Calculated properties

| Formula | Symmetry | Case | Method | Volume [Å³/atom] |
|---|---|---|---|---|
| MgZnIn4O8 | F-43m | - | PET-OMat-S+D3(BJ) (machine-learned potential) | 13 |
| Ga2PAs | R-3m, rhombohedral | - | MACE-MPA-0 (machine-learned potential) | 18 |
| Sr2NbSnO6 | P4/mmm, tetragonal | at a pressure of 12 GPa | rev-vdW-DF2 | 13 |
| W3MoSe8 | Pmm2 | at 6 GPa | GFN1-xTB (tight binding) | 17 |